Computed values

At the DFT (PBEsol) level, cubic K₂Te in Fm3̄m shows a shear modulus (Hill average) of 7.00 GPa, a Young's modulus (Hill average) of 18.14 GPa, an elastic constant C11 of 24.60 GPa, an elastic constant C12 of 9.91 GPa and an elastic constant C44 of 6.78 GPa.
At the DFT (PBEsol) level, chalcopyrite AgGaTe₂ shows a shear modulus (Hill average) of 18.12 GPa, a Young's modulus (Hill average) of 48.41 GPa, an elastic constant C11 of 65.70 GPa, an elastic constant C12 of 41.67 GPa, an elastic constant C13 of 41.48 GPa and an elastic constant C33 of 61.97 GPa.